Compound & Case & Method & Remark & Average net atomic charge (Bader) per Hf atom bonded to it before the recoil is applied [e] \\
\hline
rearranged form of amorphous HfO2 with F, then modified (O replaced by 2 F: 5.0 per nm²) & recoil ejection of HfF5 from the surface, outward normal recoil on the HfF5 moiety as a whole, bridging ligands shared with neighbours included, surface coordination 2 Hf-F/4 F-Hf, Hf 1.82 Å down from the highest atom, 1.19 nm² surface cell, 0 K & r2SCAN & a learned potential made the glass & 2.74 \\